Calculated properties

| formula | space group | system | functional | remark | formation energy (EF = Eg/2) [eV] |
|---|---|---|---|---|---|
| Al2Sr2O5 | Ima2, orthorhombic | F incorporated on the O sublattice, Wyckoff 8c, x = 0.14, y = 0.05, z = 0.49, in the chemical potential limit that most favors the defect | r2SCAN with HSE06 band edges | further charges may be stable | -0.29 |